Relaxed structures from a DFT study of the aqueous cleavage of the Al-O bond of Al(OH)F(H2O)-OAl(OH)2(H2O) (a cluster model of Al2O3) by acid hydrolysis with H3O⁺; 3 further explicit waters, hydrolysis

They can include metastable forms and fragments. Learned potentials proposed many of the starting structures.

The products' complex (2 Al, 1 F, 16 H and 10 O atoms, charge +1, singlet), relaxed in B3LYP-D4 in a continuum of water:
29
pbc="F F F"
O 1.325 -2.196 0.126
Al 0.828 -1.986 1.816
O 1.068 -0.263 2.175
O -0.937 -2.188 1.821
O 1.709 -3.102 2.829
Al -1.179 0.607 -0.916
O -2.026 -0.274 0.553
O -2.103 2.25 -0.317
F -2.494 0.312 -2.025
O 2.222 2 -1.514
O 0.269 1.135 0.191
O -0.281 -0.992 -1.426
O -0.301 1.644 -2.339
H 2.256 -2.084 -0.111
H 0.791 0.077 3.037
H 0.672 1.819 -2.265
H -1.312 -3.055 1.615
H -2.479 0.282 1.205
H -1.567 2.969 0.059
H -2.731 2.66 -0.934
H 2.931 1.393 -1.782
H 1.565 -3.07 3.784
H 2.63 2.879 -1.472
H 1.092 1.452 -0.247
H 0.551 0.592 1.016
H -0.811 -1.667 -1.876
H 0.399 -1.477 -0.816
H -1.604 -1.07 1.058
H -0.482 1.353 -3.246
